[HSE06+D3(BJ)] ordered Ge0.4Sn0.6S1.4Se0.6 (P3m1, #156), in the Ti2Sn3S7Se3 lattice: calculated minimum direct energy gap = 1.451 eV
[PBEsol] Mo2SiP (Pmn21): bulk resistivity at room temperature = 46 micro-ohm cm
[PET-OMat-S (machine-learned potential)] Ta3ZnB8 (P6/mmm, #191): formation energy per atom = -0.4 eV/atom
[PBEsol] Ga6N2P2SbAs (P1, #1): polycrystalline shear wave velocity = 3.091 km s⁻¹, θD from elastic constants = 388.8 K
[r2SCAN] Au2AgZn (Cmmm): density of electronic states g(E) within roughly 0.2 eV on either side of the Fermi level = 0.273 states/eV per atom, Fermi velocity averaged over the Fermi surface = 10.14 10⁵ m/s, ħω_p (directional average) = 7.907 eV, bulk resistivity × MFP, directional mean = 9.835 10⁻¹⁶ Ω m²
[PBEsol] Sn3HfS6Se2 (C2/m, #12): θD from elastic constants = 248.7 K
[PBEsol] ThCa2Te4 (Cmmm, #65): calculated Eg = 1.2 eV
[PBEsol] PtRu (P4/mmm, #123) (remark: without LO-TO splitting): highest phonon wavenumber at q = 0 (without LO–TO splitting) = 211 cm-1